Simulation summary

At the SOGGA level, Fe1 In1 Ir2 (#225) (remark: without LO-TO splitting) shows a highest Γ-point phonon frequency of 212 1/cm.
At the DFT (PBEsol) level, Ga1 O1 Sc3 (#15) (remark: without LO-TO splitting) shows a highest Γ-point phonon frequency of 496 1/cm.
At the DFT (LDA) level, AlB2-type VB2 (#191) (-2.4% biaxial strain in the (0001) plane) (remark: without LO-TO splitting) shows a highest Γ-point phonon frequency of 1044 1/cm.
According to DFT (PBEsol), Ir2 Mg1 Mo1 (#123) (remark: without LO-TO splitting) has a highest Γ-point phonon frequency of 307 1/cm.
At the rVV10 level, C6H4Br2O2Se (Pc) (at 1 GPa) (remark: without LO-TO splitting) shows a highest Γ-point phonon frequency of 3066 1/cm.
At the rev-vdW-DF2 level, Ge1 Hf1 O4 (#65) (remark: without LO-TO splitting) shows a highest Γ-point phonon frequency of 795 1/cm.
According to rVV10, C6H9TlF3NO (#14) (remark: without LO-TO splitting) has a highest Γ-point phonon frequency of 3398 1/cm.
According to N12, Ga1 Li2 Rh1 (#216) (remark: doubtful: the differences between the cells may be largely numerical noise or rounding; without LO-TO splitting) has a highest Γ-point phonon frequency of 470 1/cm.